DFT-PBEsol run on tetragonal In3Sc2La [No. 123], Ti_Sc, 1 in 8 finished: a = 3.568 Å, c = 11.19 Å, average of the 14 shortest interatomic distances from the doping site = 3.238 Å, per-atom volume change ΔV/V_0 = -1.339 %
DFT (r2SCAN) run on orthorhombic LaS2 [No. 62], P_S (site 2 of 3), 1 in 32 finished: substitutional energy = 1.08 eV
DFT (LDA) run on Nb3Al5 [P4/mmm], Pb substituting for Al (next to 6 Al and 6 Nb), 1 in 20 (remark: doubtful: it includes the strain energy of another functional's geometry) finished: substitutional energy = 1.89 eV
DFT (r2SCAN) run on tetragonal Pt2PdTa3 [No. 123] finished: volume = 16.1 Å^3/atom
HISS run on hexagonal NiMg2Si(11-20) surface [No. 194], 6.1 Å film (remark: doubtful) finished: electronic density of states near the Fermi level (within about 0.2 eV) = 0.343 states/eV per atom
DFT (r2SCAN) run on Mg6PtGa2 [P-62m], (10-10) surface, 6.7 Å film (remark: doubtful) finished: electronic density of states near the Fermi level (within about 0.2 eV) = 0.545 states/eV per atom
HSEsol run on orthorhombic CoLuH3(100) surface [No. 63], 3.5 Å film finished: calculated E_gap = 0.93 eV
EAM (force field) run on rhombohedral Ni4PdCo3 [No. 160] finished: bulk elastic modulus = 174 GPa
EAM (force field) run on rhombohedral NiFe4 [No. 166] finished: volume = 11.4 Å^3/atom
DFT-PBEsol run on tetragonal GaZr4Si [No. 97], Al_Ga, 1 in 4 finished: electronic density of states near the Fermi level (within about 0.4 eV) = 0.843 states/eV per atom
MACE-MPA-0 (machine-learned potential) run on trigonal AlMn2O6(10-10) surface [No. 162], 12.2 Å film finished: surface formation energy = 1.75 J/m^2
DFT (r2SCAN) run on MoPt9In2 [P4/mmm] finished: electronic density of states near the Fermi level (within about 0.4 eV) = 0.590 states/eV per atom
HISS run on hexagonal ZnSc6Te2(10-10) surface [No. 189], 13.3 Å film (remark: doubtful: it includes the strain energy of another functional's geometry) finished: surface formation energy = 0.85 J/m^2
PET-MAD-S 1.6 (machine-learned potential) run on monoclinic Ge5SnSiC [No. 8] finished: mixing enthalpy with respect to Cmm2 Ge5Si2C and Cmm2 Ge5Sn2C = 16.47 meV per atom
DFT (LDA) run on Mg2LaSi2 [P4/mmm] finished: electronic density of states near the Fermi level (within about 0.4 eV) = 0.300 states/eV per atom
DFT (LDA) run on monoclinic CdGePAs(010) surface [No. 9], 8.2 Å film (remark: doubtful: it includes the strain energy of another functional's geometry) finished: surface formation energy = 0.74 J/m^2
DFT (r2SCAN) run on monoclinic Hg4MgTe5 [No. 8], In_Hg (site 3 of 4), 1 in 12 finished: calculated highest occupied to lowest unoccupied eigenvalue gap = 0.000 eV
DFT-PBEsol run on orthorhombic AgRb2Br3Cl [No. 38], Vac_Cl⁰, 28-atom cell finished: electronic density of states near the Fermi level (within about 0.4 eV) = 0.305 states/eV per atom
hybrid DFT (HSE06) run on tetragonal Cu2RhSc(100) surface [No. 139], 5.5 Å film finished: electronic density of states near the Fermi level (within about 0.2 eV) = 0.376 states/eV per atom
BEEF-vdW run on tetragonal Al5Ni3Pt2(101) surface [No. 123], 8.7 Å film finished: electron work function = 4.46 eV
r2SCAN+SOC run on tetragonal Sn2Ge5Si5 [No. 115], Ge_Si⁰ (next to 4 Sn), 48-atom cell, from the pure elements (remark: doubtful: it includes the strain energy of another functional's geometry) finished: formation energy E_f = -0.15 eV
DFT-PBEsol run on FrNa2Bi [Pmmn] finished: bulk elastic modulus = 12 GPa
PET-OMat-S (machine-learned potential) run on hexagonal Co7B3 [No. 186], Fe_Co (site 1 of 3), 1 in 28 finished: substitutional energy = -0.07 eV
r2SCAN+rVV10 run on monoclinic SnGeSTe [No. 6] finished: m_h* (harmonic average over directions) = 0.264 mₑ
hybrid DFT (HSE06) run on trigonal RhRb2F6(11-20) surface [No. 164], 8.8 Å film finished: CBM depth below vacuum = 6.58 eV
hybrid DFT (HSE06) run on cubic Nb9Ta7 [No. 221], Vac_Nb⁰ (next to 1 Nb and 7 Ta), 32-atom cell, Nb-rich (remark: doubtful: it includes the strain energy of another functional's geometry) finished: formation energy E_f = 3.12 eV
DFT (r2SCAN) run on tetragonal SnGeSi [No. 119] finished: a = 4.158 Å, c = 17.76 Å
DFT-PBEsol run on InSeO3F [P-1], (001) surface, 6.5 Å film finished: surface formation energy = 0.27 J/m^2
r2SCAN+rVV10 run on tetragonal PdCo4Fe5(101) surface [No. 83], 10.4 Å film (remark: doubtful: it includes the strain energy of another functional's geometry) finished: surface formation energy = 2.85 J/m^2
PBEsol+SOC run on monoclinic RhIrLa6O14 [No. 12] (remark: doubtful) finished: electronic density of states near the Fermi level (within about 0.4 eV) = 0.548 states/eV per atom, maximum site-projected spin moment = 0.028 μ_B, mixing enthalpy with respect to Cmcm La3IrO7 and Cmcm La3RhO7 = -0.850 meV per atom
hybrid DFT (HSE06) run on hexagonal ZnTe [No. 181], Zr_Zn, 1 in 12 (remark: doubtful: the moment doesn't fit the electron count, so bands are partly filled on this k-mesh) finished: calculated largest eigenvalue gap in the neighborhood of the Fermi level = 0.436 eV, calculated highest occupied to lowest unoccupied eigenvalue gap = 0.000 eV, total magnetic moment per cell = 1.751 μ_B, maximum site-projected spin moment = 1.125 μ_B [lab value: undoped ZnTe (cubic, F-43m): band gap = 2.2 eV (298 K)]
DFT-PBEsol run on hexagonal Co6WNb [No. 187], Pd_Co (site 1 of 2), 1 in 18 finished: a = 5.106 Å, c = 4.096 Å, average of the 12 shortest interatomic distances from the doping site = 2.576 Å, per-atom volume change ΔV/V_0 = 1.918 %